[r2SCAN with a full core hole] amorphous phase of In-Ga-Zn-O with 2:1:2 cation stoichiometry, O atom (neighbours Ga at 1.87 Å (which has 4 O), Ga at 1.98 Å (5 O), Zn at 2.05 Å (5 O)), defect-free, quenched sample 2, 1 eV broadening, energy scale calibrated to ZnO's measured peak (remark: such values missed their lab check; a learned potential made the glass): O K-edge onset energy (σ = 0.25 Mb) = 532.28 eV, normalized first moment of the O K-edge XAS spectrum over 528–548 eV = 538.46 eV, energy position of peak 1 of 3 in the O K-edge X-ray absorption near-edge structure = 534.5 eV, E_peak (O K-edge XAS, 2nd of 3 peaks) = 537.4 eV, O K-edge XAS peak energy E_peak (3rd of 3) = 542.4 eV
[r2SCAN with a full core hole] amorphous phase of In-Ga-Zn-O with 3:1:1 cation stoichiometry, O atom (neighbours Ga at 1.86 Å (which has 4 O), In at 2.12 Å (5 O), In at 2.37 Å (6 O); 2.2 Å from the defect) at an O vacancy (charge +2; the missing O was bonded to 2 In and 1 Ga; nearest metals Ga at 1.9 Å, In at 2.2 Å, In at 2.2 Å, In at 3.4 Å and In at 3.8 Å), 1 eV broadening, energy scale calibrated to ZnO's measured peak (remark: such values missed their lab check; a learned potential made the glass; includes a lasting rearrangement of the glass): O K-edge onset energy (σ = 0.25 Mb) = 531.34 eV, normalized first moment of the O K-edge XAS spectrum over 528–548 eV = 538.32 eV, energy position of peak 1 of 3 in the O K-edge X-ray absorption near-edge structure = 533.3 eV, E_peak (O K-edge XAS, 2nd of 3 peaks) = 542.6 eV, O K-edge XAS peak energy E_peak (3rd of 3) = 546.3 eV
[r2SCAN with a full core hole] amorphous phase of In-Ga-Zn-O with 4:1:1 cation stoichiometry, O atom (neighbours In at 2.06 Å (which has 5 O), In at 2.09 Å (5 O), In at 2.11 Å (5 O)), defect-free, quenched sample 1, 1 eV broadening, energy scale calibrated to ZnO's measured peak (remark: such values missed their lab check; a learned potential made the glass): O K-edge onset energy (σ = 0.25 Mb) = 531.10 eV, normalized first moment of the O K-edge XAS spectrum over 528–548 eV = 538.28 eV, energy position of peak 1 of 2 in the O K-edge X-ray absorption near-edge structure = 533.0 eV, E_peak (O K-edge XAS, 2nd of 2 peaks) = 538.2 eV
[LAK with a full core hole on r2SCAN geometries] amorphous phase of In-Ga-Zn-O with 1:2:1 cation stoichiometry, O atom (neighbours Ga at 1.80 Å (which has 4 O), Ga at 1.87 Å (4 O), Ga at 1.91 Å (5 O)), defect-free, quenched sample 1, 1 eV broadening, energy scale calibrated to ZnO's measured peak (remark: such values missed their lab check; a learned potential made the glass): O K-edge onset energy (σ = 0.25 Mb) = 533.10 eV, normalized first moment of the O K-edge XAS spectrum over 528–548 eV = 539.01 eV, energy position of peak 1 of 2 in the O K-edge X-ray absorption near-edge structure = 535.4 eV, E_peak (O K-edge XAS, 2nd of 2 peaks) = 539.6 eV
[r2SCAN with half a core hole] amorphous InGaZnO4, O atom (neighbours Ga at 1.90 Å (which has 4 O), Zn at 2.05 Å (4 O), In at 2.16 Å (5 O), In at 2.30 Å (6 O)), defect-free, quenched sample 3, 1 eV broadening, energy scale calibrated to ZnO's measured peak (remark: such values missed their lab check; a learned potential made the glass): O K-edge onset energy (σ = 0.25 Mb) = 531.97 eV, normalized first moment of the O K-edge XAS spectrum over 528–548 eV = 538.71 eV, energy position of peak 1 of 3 in the O K-edge X-ray absorption near-edge structure = 534.5 eV, E_peak (O K-edge XAS, 2nd of 3 peaks) = 539.9 eV, O K-edge XAS peak energy E_peak (3rd of 3) = 545.1 eV
[r2SCAN with half a core hole] amorphous phase of In-Ga-Zn-O with 1:1:4 cation stoichiometry, O atom (neighbours Zn at 1.86 Å (which has 4 O), Zn at 1.89 Å (4 O), In at 2.08 Å (5 O)), defect-free, quenched sample 4, 1 eV broadening, energy scale calibrated to ZnO's measured peak (remark: such values missed their lab check; a learned potential made the glass): O K-edge onset energy (σ = 0.25 Mb) = 531.30 eV, normalized first moment of the O K-edge XAS spectrum over 528–548 eV = 538.67 eV, energy position of peak 1 of 2 in the O K-edge X-ray absorption near-edge structure = 536.9 eV, E_peak (O K-edge XAS, 2nd of 2 peaks) = 546.3 eV
[LAK with a full core hole on r2SCAN geometries] amorphous In-Ga-Zn oxide (In:Ga:Zn = 3:1:2), O atom (neighbours In at 2.05 Å (which has 5 O), In at 2.08 Å (5 O), In at 2.31 Å (6 O), In at 2.56 Å (6 O)), defect-free, quenched sample 3, 1 eV broadening, energy scale calibrated to ZnO's measured peak (remark: such values missed their lab check; a learned potential made the glass): O K-edge onset energy (σ = 0.25 Mb) = 531.45 eV, normalized first moment of the O K-edge XAS spectrum over 528–548 eV = 538.19 eV, energy position of peak 1 of 3 in the O K-edge X-ray absorption near-edge structure = 533.0 eV, E_peak (O K-edge XAS, 2nd of 3 peaks) = 537.0 eV, O K-edge XAS peak energy E_peak (3rd of 3) = 545.2 eV
[r2SCAN with half a core hole] amorphous In-Ga-Zn oxide (In:Ga:Zn = 1:1:2), O atom (neighbours Ga at 1.83 Å (which has 4 O), Ga at 1.84 Å (4 O), In at 2.21 Å (6 O)), defect-free, quenched sample 1, 1 eV broadening, energy scale calibrated to ZnO's measured peak (remark: such values missed their lab check; a learned potential made the glass): O K-edge onset energy (σ = 0.25 Mb) = 532.57 eV, normalized first moment of the O K-edge XAS spectrum over 528–548 eV = 538.93 eV, energy position of peak 1 of 2 in the O K-edge X-ray absorption near-edge structure = 535.9 eV, E_peak (O K-edge XAS, 2nd of 2 peaks) = 539.5 eV
[r2SCAN with a full core hole] amorphous In-Ga-O with In:Ga = 3:1, O atom (neighbours Ga at 1.85 Å (which has 5 O), Ga at 1.92 Å (5 O), In at 2.19 Å (6 O)), defect-free, quenched sample 4, 1 eV broadening, energy scale calibrated to ZnO's measured peak (remark: such values missed their lab check; a learned potential made the glass): O K-edge onset energy (σ = 0.25 Mb) = 532.37 eV, normalized first moment of the O K-edge XAS spectrum over 528–548 eV = 538.87 eV, energy position of peak 1 of 3 in the O K-edge X-ray absorption near-edge structure = 534.9 eV, E_peak (O K-edge XAS, 2nd of 3 peaks) = 538.4 eV, O K-edge XAS peak energy E_peak (3rd of 3) = 546.1 eV
[r2SCAN with half a core hole] amorphous In-Ga-O with In:Ga = 1:1, O atom (neighbours Ga at 1.83 Å (which has 5 O), In at 2.09 Å (6 O), In at 2.24 Å (6 O)), defect-free, quenched sample 4, 1 eV broadening, energy scale calibrated to ZnO's measured peak (remark: such values missed their lab check; a learned potential made the glass): O K-edge onset energy (σ = 0.25 Mb) = 531.72 eV, normalized first moment of the O K-edge XAS spectrum over 528–548 eV = 538.73 eV, energy position of peak 1 of 3 in the O K-edge X-ray absorption near-edge structure = 534.7 eV, E_peak (O K-edge XAS, 2nd of 3 peaks) = 538.4 eV, O K-edge XAS peak energy E_peak (3rd of 3) = 545.5 eV
[LAK with a full core hole on r2SCAN geometries] amorphous In-Zn-O with In:Zn = 1:1, O atom (neighbours Zn at 1.90 Å (which has 4 O), In at 2.23 Å (6 O), In at 2.31 Å (5 O), In at 2.32 Å (6 O)), defect-free, quenched sample 4, 1 eV broadening, energy scale calibrated to ZnO's measured peak (remark: such values missed their lab check; a learned potential made the glass): O K-edge onset energy (σ = 0.25 Mb) = 531.21 eV, normalized first moment of the O K-edge XAS spectrum over 528–548 eV = 538.19 eV, energy position of peak 1 of 3 in the O K-edge X-ray absorption near-edge structure = 533.0 eV, E_peak (O K-edge XAS, 2nd of 3 peaks) = 537.9 eV, O K-edge XAS peak energy E_peak (3rd of 3) = 539.3 eV
[r2SCAN with half a core hole] amorphous In-Ga-Zn oxide (In:Ga:Zn = 1:3:6), O atom (neighbours Ga at 1.85 Å (which has 4 O), Zn at 2.01 Å (4 O), Zn at 2.04 Å (3 O), Zn at 2.29 Å (4 O); 3.11 Å from the defect) at an O vacancy (charge 0; the missing O was bonded to 1 In and 2 Zn; nearest metals Zn at 1.6 Å, Zn at 1.7 Å, In at 1.9 Å, Zn at 3.0 Å and Zn at 3.0 Å), 1 eV broadening, energy scale calibrated to ZnO's measured peak (remark: such values missed their lab check; a learned potential made the glass): O K-edge onset energy (σ = 0.25 Mb) = 531.91 eV, normalized first moment of the O K-edge XAS spectrum over 528–548 eV = 538.83 eV, energy position of peak 1 of 2 in the O K-edge X-ray absorption near-edge structure = 536.5 eV, E_peak (O K-edge XAS, 2nd of 2 peaks) = 544.0 eV
[r2SCAN with a full core hole] amorphous phase of In-Ga-Zn-O with 5:1:6 cation stoichiometry, O atom (neighbours Zn at 1.98 Å (which has 5 O), Zn at 1.99 Å (5 O), Zn at 2.00 Å (5 O), In at 2.12 Å (5 O)), defect-free, quenched sample 4, 1 eV broadening, energy scale calibrated to ZnO's measured peak (remark: such values missed their lab check; a learned potential made the glass): O K-edge onset energy (σ = 0.25 Mb) = 532.17 eV, normalized first moment of the O K-edge XAS spectrum over 528–548 eV = 538.74 eV, energy position of peak 1 of 3 in the O K-edge X-ray absorption near-edge structure = 535.8 eV, E_peak (O K-edge XAS, 2nd of 3 peaks) = 544.6 eV, O K-edge XAS peak energy E_peak (3rd of 3) = 546.9 eV
[r2SCAN with half a core hole] amorphous phase of In-Ga-Zn-O with 2:1:1 cation stoichiometry, O atom (neighbours Ga at 1.82 Å (which has 4 O), In at 2.11 Å (5 O), In at 2.23 Å (6 O)), defect-free, quenched sample 1, 1 eV broadening, energy scale calibrated to ZnO's measured peak (remark: such values missed their lab check; a learned potential made the glass): O K-edge onset energy (σ = 0.25 Mb) = 531.73 eV, normalized first moment of the O K-edge XAS spectrum over 528–548 eV = 538.61 eV, energy position of peak 1 of 2 in the O K-edge X-ray absorption near-edge structure = 534.1 eV, E_peak (O K-edge XAS, 2nd of 2 peaks) = 538.2 eV
[LAK with a full core hole on r2SCAN geometries] amorphous In-Zn-O with In:Zn = 1:3, O atom (neighbours Zn at 1.92 Å (which has 4 O), In at 2.23 Å (6 O), In at 2.24 Å (5 O), In at 2.38 Å (6 O)), defect-free, quenched sample 2, 1 eV broadening, energy scale calibrated to ZnO's measured peak (remark: such values missed their lab check; a learned potential made the glass): O K-edge onset energy (σ = 0.25 Mb) = 531.56 eV, normalized first moment of the O K-edge XAS spectrum over 528–548 eV = 538.03 eV, energy position of peak 1 of 2 in the O K-edge X-ray absorption near-edge structure = 533.2 eV, E_peak (O K-edge XAS, 2nd of 2 peaks) = 538.0 eV
[r2SCAN with half a core hole] amorphous Ga2O3, mean spectrum of 8 random O atoms, defect-free, quenched sample 4, 1 eV broadening, energy scale calibrated to ZnO's measured peak (remark: such values missed their lab check; a learned potential made the glass): O K-edge onset energy (σ = 0.25 Mb) = 532.83 eV, normalized first moment of the O K-edge XAS spectrum over 528–548 eV = 539.39 eV, energy position of peak 1 of 2 in the O K-edge X-ray absorption near-edge structure = 534.8 eV, E_peak (O K-edge XAS, 2nd of 2 peaks) = 541.0 eV
[r2SCAN with a full core hole] amorphous In-Ga-Zn oxide (In:Ga:Zn = 4:2:3), O atom (of a hydroxyl; neighbours In at 2.08 Å (which has 6 O), In at 2.20 Å (5 O); H at 0.971 Å; 0.97 Å from the defect) at interstitial H (charge +1; as a hydroxyl; nearest metals Ga at 2.4 Å, Zn at 2.5 Å, In at 2.5 Å, Zn at 2.7 Å and In at 2.7 Å), 1 eV broadening, energy scale calibrated to ZnO's measured peak (remark: such values missed their lab check; a learned potential made the glass): O K-edge onset energy (σ = 0.25 Mb) = 533.09 eV, normalized first moment of the O K-edge XAS spectrum over 528–548 eV = 539.29 eV, energy position of peak 1 of 2 in the O K-edge X-ray absorption near-edge structure = 535.0 eV, E_peak (O K-edge XAS, 2nd of 2 peaks) = 537.9 eV
[r2SCAN with a full core hole] amorphous phase of In-Ga-Zn-O with 1:3:2 cation stoichiometry, O atom (of a hydroxyl; neighbours Zn at 2.00 Å (which has 4 O), Zn at 2.06 Å (4 O), In at 2.26 Å (5 O); H at 1.000 Å; 1.0 Å from the defect) at interstitial H (charge +1; as a hydroxyl; nearest metals Zn at 2.5 Å, In at 2.5 Å, Ga at 2.5 Å, Zn at 2.6 Å and In at 2.7 Å), 1 eV broadening, energy scale calibrated to ZnO's measured peak (remark: such values missed their lab check; a learned potential made the glass): O K-edge onset energy (σ = 0.25 Mb) = 533.15 eV, normalized first moment of the O K-edge XAS spectrum over 528–548 eV = 539.79 eV, energy position of peak 1 of 3 in the O K-edge X-ray absorption near-edge structure = 534.2 eV, E_peak (O K-edge XAS, 2nd of 3 peaks) = 537.1 eV, O K-edge XAS peak energy E_peak (3rd of 3) = 540.5 eV